Computed values

A15 V3Al, uniaxially strained by +1.5% along [110] by PBEsol -> lowest zone-centre optic mode frequency (negative when imaginary) 118.4 cm-1
AuInGa2 [P4/mmm], at the lattice parameters of AuInSn2 by r2SCAN -> lowest zone-centre optic mode frequency (negative when imaginary) -38.93 cm-1
NbCo4Al [F-43m] by MACE-MPA-0 (machine-learned potential) -> lowest zone-centre optic mode frequency (negative when imaginary) 16.41 cm-1
SnPb2SSe2 [P-3m1] by PET-OMAD-S (machine-learned potential) -> lowest zone-centre optic mode frequency (negative when imaginary) 43.80 cm-1